Relaxed structures from a DFT study of a regular Si-O bond near the interface of amorphous Hf0.5Zr0.5O2 on amorphous SiO2

They can include metastable forms and reference structures, such as a clean host or a free molecule. Learned potentials proposed many of the starting structures, and made any amorphous part.

A reaction's end (H2Hf20O151Si35Zr20), relaxed in HSE06:
228
Lattice="11 0 0 0 11 0 0 0 24.4819" pbc="T T T"
O 7.026 3.721 0.088
Si 7.963 2.393 0.214
Hf 8.031 7.369 0.164
Zr 3.336 10.794 0.232
O 1.225 3.286 0.569
O 0.765 8.793 0.556
O 6.985 1.287 0.945
Hf 4.318 7.613 0.933
O 9.282 2.811 1.096
Zr 10.597 4.636 1.16
O 6.237 8.004 1.242
O 1.674 0.269 1.289
O 9.002 8.738 1.426
Hf 10.824 10.457 1.411
O 8.707 5.849 1.492
Zr 7.243 10.095 1.502
O 3.98 0.914 1.903
O 3.456 9.287 1.915
O 8.983 0.159 1.998
Zr 2.212 2.11 2.1
O 0.641 5.869 2.307
O 3.41 6.709 2.49
O 4.157 3.388 2.567
Hf 5.641 1.966 2.729
O 0.139 1.362 2.855
O 7.359 3.026 2.985
O 0.207 9.142 3
O 5.825 10.817 2.952
Hf 9.237 1.898 3.112
O 9.786 4.131 3.23
Hf 7.876 4.99 3.197
Hf 1.634 7.642 3.273
O 7.526 9.169 3.346
Zr 9.328 8.313 3.427
O 1.483 3.434 3.456
Zr 3.707 10.471 3.536
O 5.956 5.541 3.62
Zr 3.99 5.092 3.717
O 2.524 1.024 3.965
Zr 0.366 4.991 4.342
O 8.328 6.686 4.31
O 8.183 0.624 4.4
O 10.929 7.13 4.429
O 2.739 8.754 4.524
O 2.181 5.979 4.628
O 5.334 1.678 4.662
Zr 6.657 10.153 4.887
Hf 1.136 1.985 5.08
O 10.02 2.318 5.162
O 4.658 10.183 5.258
O 3.839 3.882 5.37
O 7.605 4.449 5.384
O 9.3 9.1 5.352
O 6.13 8.208 5.487
O 4.477 6.298 5.611
O 0.301 0.16 5.718
Zr 6.531 6.272 5.674
O 1.231 3.896 5.87
O 10.146 5.315 5.986
Zr 9.225 0.351 6.11
Hf 4.114 8.372 6.196
Zr 9.843 7.316 6.252
Hf 4.423 2.181 6.373
Zr 9.023 3.643 6.505
Hf 2.703 5.144 6.642
O 2.403 1.64 6.699
O 7.324 10.667 6.732
O 8.042 6.816 7.071
O 8.422 1.845 7.212
O 0.459 8.028 7.222
Zr 0.876 10.063 7.254
O 2.83 9.721 7.367
O 5.913 2.923 7.525
O 3.107 7.016 7.486
O 4.922 0.57 7.604
O 9.852 10.375 7.839
O 3.388 3.674 7.982
O 5.095 8.715 7.973
O 0.045 2.966 8.127
O 1.204 5.487 8.106
O 5.778 5.798 8.126
Zr 6.819 1.024 8.277
O 8.876 4.373 8.318
Zr 1.806 2.204 8.681
O 0.996 0.357 8.767
Hf 7.788 6.007 8.938
Hf 1.673 7.358 8.912
Hf 4.053 10.315 8.99
Hf 5.102 4.022 9.172
Zr 10.761 4.569 9.318
Hf 4.885 7.333 9.419
O 9.723 6.454 9.452
O 3.401 1.244 9.625
O 3.196 8.495 9.716
O 0.44 8.857 9.703
O 6.108 10.442 9.711
O 8.377 1.132 9.816
Zr 10.121 10.808 9.809
O 5.943 2.216 9.925
O 6.93 7.534 9.91
O 3.717 5.777 9.98
O 6.903 4.552 10.084
O 1.27 3.496 10.443
O 1.068 6.227 10.613
O 9.071 9.211 10.646
Hf 7.696 2.817 10.943
O 9.559 3.716 10.868
O 4.046 3.595 10.975
Zr 10.413 7.638 11.029
Zr 7.074 9.29 11.043
O 0.008 0.978 11.083
Hf 4.375 1.628 11.385
O 5.127 8.269 11.384
O 3.97 10.565 11.364
Hf 2.532 4.911 11.481
Hf 10.763 2.572 12.128
O 9.044 6.599 12.23
Si 4.217 9.273 12.286
O 6.266 1.752 12.402
O 7.697 10.586 12.406
H 7.518 5.101 12.484
O 2.814 1.904 12.569
O 8.761 1.972 12.597
O 7.164 4.216 12.634
O 0.382 7.992 12.695
O 0.877 4.242 13.043
Si 7.548 0.993 13.105
O 3.43 5.754 13.085
H 6.384 4.276 13.209
O 7.273 8.142 13.151
O 3.01 8.646 13.152
O 5.278 9.759 13.459
Si 8.488 7.154 13.616
O 0.444 1.76 13.811
Si 2.004 1.434 13.885
O 2.168 10.86 14.091
Si 0.134 7.684 14.243
Si 6.149 8.646 14.247
O 9.62 4.157 14.417
Si 4.273 6.011 14.422
O 5.279 7.305 14.441
Si 0.225 4.583 14.52
O 9.554 7.972 14.515
Si 2.429 9.358 14.503
O 7.811 6.025 14.56
O 7.451 0.874 14.701
O 5.134 4.623 14.674
O 0.414 6.168 14.697
O 2.758 2.2 15.08
O 1.103 8.654 15.078
Si 8.446 4.773 15.374
O 7.004 9.349 15.433
O 3.497 9.33 15.722
O 3.446 6.248 15.809
O 7.22 3.828 15.895
O 0.706 3.906 15.905
Si 7.619 10.81 15.898
Si 5.602 3.934 16.093
O 4.916 2.5 16.409
Si 3.364 2.033 16.548
O 9.144 10.893 16.456
O 9.241 5.312 16.657
O 0.236 1.48 16.97
O 6.715 0.271 17.14
O 3.112 0.538 17.069
Si 0.85 2.984 17.224
Si 3.359 9.965 17.203
O 5.055 4.867 17.307
Si 4.177 6.239 17.264
O 2.446 2.941 17.532
O 5.288 7.392 17.494
Si 9.966 0.694 17.613
O 4.704 9.839 18.017
O 2.312 9.1 18.077
Si 8.914 5.72 18.175
O 7.567 6.544 18.222
Si 6.142 10.387 18.346
O 9.101 1.852 18.384
O 3.073 6.521 18.406
O 0.1 3.522 18.567
Si 6.419 7.544 18.645
O 7.018 9.051 18.626
O 10.125 6.62 18.701
O 10.376 10.643 18.774
O 8.675 4.383 19.035
Si 2.575 7.897 19.141
Si 9.662 3.13 19.225
O 6.014 0.305 19.637
O 1.21 7.586 19.872
O 5.884 7.146 20.123
Si 10.667 7.268 20.061
O 3.622 8.376 20.291
Si 9.905 10.252 20.278
O 9.905 8.649 20.416
O 8.42 10.784 20.598
Si 7.026 0.54 20.847
O 9.687 2.854 20.833
O 7.207 2.124 20.957
Si 4.718 7.569 21.171
O 10.477 6.196 21.259
O 10.909 10.952 21.331
Si 8.369 2.871 21.787
O 3.958 6.287 21.792
O 7.838 4.346 22.149
O 6.319 10.986 22.175
O 5.399 8.517 22.315
O 1.026 1.91 22.714
Si 0.448 0.383 22.781
O 5.218 4.247 22.773
Si 10.676 6.614 22.812
O 1.037 7.545 22.76
O 2.617 4.141 22.898
Si 3.898 5.169 22.979
Si 6.132 9.718 23.124
O 1.735 10.316 23.073
O 8.525 2.061 23.195
Si 6.698 4.653 23.27
O 9.433 7.469 23.303
Si 2.001 2.834 23.638
O 6.779 6.186 23.666
Si 1.581 8.726 23.682
O 10.798 5.361 23.835
O 7.497 9.322 23.891
O 10.476 0.116 24.009
O 3.173 8.64 23.999
O 3.127 1.821 24.218
O 3.947 5.953 24.381
O 5.277 10.233 24.421

A reaction's end (H2Hf20O151Si35Zr20), relaxed in HSE06:
228
Lattice="11 0 0 0 11 0 0 0 24.4819" pbc="T T T"
O 6.942 3.725 0.018
O 5.242 10.244 0.018
Si 7.913 2.422 0.151
Hf 7.997 7.372 0.155
Zr 3.283 10.828 0.191
O 0.648 8.826 0.497
O 1.161 3.27 0.557
O 6.959 1.314 0.917
Hf 4.294 7.671 0.897
O 9.229 2.851 1.036
Zr 10.594 4.661 1.166
O 6.219 8.016 1.23
O 1.654 0.268 1.26
O 8.984 8.761 1.402
Hf 10.786 10.478 1.397
O 8.699 5.888 1.509
Zr 7.238 10.112 1.488
O 3.974 0.934 1.859
O 3.383 9.283 1.933
O 8.956 0.194 1.989
Zr 2.197 2.115 2.064
O 0.67 5.889 2.301
O 4.193 3.42 2.532
O 3.463 6.747 2.485
Hf 5.655 1.99 2.69
O 0.135 1.395 2.798
O 5.835 10.832 2.93
O 7.369 3.054 2.98
O 0.217 9.145 2.971
Hf 9.241 1.935 3.085
O 9.823 4.148 3.213
Hf 7.913 5.014 3.224
Hf 1.688 7.679 3.267
O 7.549 9.18 3.335
O 1.503 3.444 3.426
Zr 9.35 8.306 3.405
Zr 3.732 10.492 3.511
O 6.019 5.574 3.636
Zr 4.071 5.126 3.677
O 2.53 1.032 3.912
Zr 0.428 5.014 4.345
O 8.402 6.69 4.346
O 8.224 0.653 4.393
O 10.992 7.143 4.427
O 2.756 8.79 4.547
O 5.38 1.688 4.638
O 2.254 5.999 4.606
Zr 6.704 10.17 4.872
Hf 1.192 2.035 5.048
O 10.073 2.375 5.149
O 4.706 10.191 5.226
O 3.962 3.905 5.331
O 9.354 9.116 5.319
O 7.668 4.457 5.42
O 6.209 8.212 5.488
O 0.353 0.212 5.642
O 4.545 6.321 5.601
O 1.359 3.923 5.838
Zr 6.617 6.275 5.764
O 10.227 5.322 6.02
Zr 9.283 0.365 6.089
Zr 9.935 7.355 6.24
Hf 4.194 8.391 6.168
Hf 4.538 2.227 6.37
Zr 9.098 3.654 6.537
O 2.515 1.639 6.633
Hf 2.86 5.18 6.601
O 7.398 10.665 6.717
O 8.18 6.836 7.099
O 8.495 1.849 7.198
O 0.562 8.124 7.165
Zr 0.975 10.163 7.177
O 2.887 9.673 7.415
O 3.312 7.018 7.525
O 4.984 0.583 7.576
O 6.039 2.894 7.589
O 9.98 10.388 7.8
O 3.552 3.697 7.949
O 5.202 8.79 7.901
O 0.185 3.021 8.037
O 1.338 5.59 7.977
O 6.02 5.786 8.054
Zr 6.878 0.988 8.271
O 8.961 4.307 8.427
Zr 1.971 2.249 8.587
O 1.109 0.413 8.73
Hf 1.781 7.488 8.791
Hf 7.941 6.046 8.986
Hf 4.142 10.344 9.002
Zr 10.978 4.632 9.201
Hf 5.285 3.989 9.26
O 9.932 6.516 9.328
Hf 5.072 7.404 9.326
O 3.493 1.281 9.582
O 6.202 10.437 9.64
O 8.55 1.087 9.703
O 3.334 8.474 9.714
O 0.547 8.931 9.733
O 7.081 7.633 9.819
Zr 10.3 10.8 9.804
O 4.129 5.74 9.904
O 6.14 2.203 10.063
O 7.059 4.593 10.186
O 1.549 3.601 10.281
O 1.292 6.298 10.446
Hf 8.114 2.85 10.635
O 9.963 3.676 10.824
O 9.224 9.277 10.789
O 4.137 3.61 11.044
Zr 10.538 7.617 10.984
Zr 7.2 9.377 11.044
O 0.003 1.062 11.077
O 5.258 8.302 11.337
O 4.039 10.55 11.305
Hf 2.85 5.176 11.386
Hf 4.263 1.648 11.491
O 9.004 6.58 11.921
Hf 0.424 2.749 11.979
Si 4.297 9.264 12.241
O 7.459 10.889 12.27
O 2.501 1.625 12.476
O 8.028 2.429 12.558
O 0.526 7.423 12.678
O 1.741 4.198 12.838
O 5.574 1.599 12.948
O 3.602 6.081 13.02
O 7.368 8.157 13.048
Si 7.114 1.191 13.15
O 3.035 8.692 13.072
H 9.295 3.48 13.359
O 10.162 3.937 13.394
Si 8.457 6.957 13.363
O 5.31 9.695 13.467
H 2.097 4.195 13.727
O 0.366 1.824 13.764
Si 1.778 1.118 13.863
O 1.52 10.543 13.922
O 7.777 5.756 14.223
Si 0.133 7.255 14.216
Si 6.272 8.633 14.189
O 9.563 7.651 14.33
Si 2.245 9.208 14.402
Si 4.301 6.171 14.462
O 5.501 7.272 14.524
O 7.469 0.914 14.707
O 4.754 4.633 14.75
O 0.26 5.766 14.832
Si 10.62 4.3 14.952
O 1.144 8.209 15.018
O 2.707 1.582 15.087
O 7.124 9.333 15.35
O 3.255 9.525 15.619
O 9.211 4.095 15.679
Si 7.965 5.105 15.701
O 0.64 3.518 15.892
O 3.518 6.593 15.853
Si 7.626 10.804 15.854
Si 5.191 3.972 16.168
O 6.769 4.195 16.229
O 4.826 2.421 16.284
O 9.145 10.806 16.41
Si 3.36 1.815 16.532
O 8.356 6.231 16.786
O 6.689 0.124 17.128
O 0.299 1.174 17.082
Si 3.356 9.897 17.177
Si 0.84 2.702 17.275
O 3.416 0.47 17.374
O 4.403 4.699 17.377
Si 4.116 6.287 17.35
O 2.43 2.756 17.454
Si 9.925 0.511 17.635
O 5.585 6.914 17.638
O 4.767 9.4 17.745
O 2.239 9.232 18.121
O 9.064 1.714 18.32
Si 8.757 5.863 18.312
Si 6.091 10.152 18.255
O 3.102 6.78 18.489
O 0.123 3.298 18.597
O 8.727 4.282 18.563
O 7.031 8.891 18.639
O 10.157 6.552 18.674
O 10.213 10.449 18.81
Si 6.426 7.409 18.928
Si 9.591 3.045 19.084
Si 2.478 8.079 19.234
O 7.652 6.46 19.285
O 5.833 0.051 19.562
O 1.096 7.691 19.874
Si 10.592 7.235 20.069
O 5.576 7.297 20.271
Si 9.733 10.15 20.326
O 3.398 8.592 20.48
O 9.75 8.551 20.495
O 8.243 10.684 20.606
O 9.45 2.891 20.696
Si 6.823 0.416 20.774
O 7.014 2.006 20.862
O 10.469 6.14 21.254
Si 4.45 7.686 21.323
O 10.723 10.93 21.344
Si 8.153 2.823 21.672
O 3.68 6.373 21.85
O 7.606 4.296 22.014
O 6.117 10.922 22.133
O 5.226 8.482 22.519
O 0.927 1.925 22.666
O 0.983 7.564 22.734
Si 0.336 0.4 22.756
O 5.071 4.336 22.755
Si 10.64 6.609 22.799
O 2.487 4.17 22.901
Si 3.739 5.223 23.002
O 1.634 10.346 23.021
O 8.401 2.07 23.104
Si 6.579 4.67 23.217
Si 6.046 9.717 23.175
O 9.381 7.45 23.275
Si 1.901 2.836 23.604
O 6.753 6.187 23.647
Si 1.491 8.769 23.647
O 10.779 5.378 23.842
O 7.453 9.346 23.868
O 10.402 0.178 24.02
O 3.077 8.708 24.005
O 3.054 1.833 24.159
O 3.841 5.994 24.407
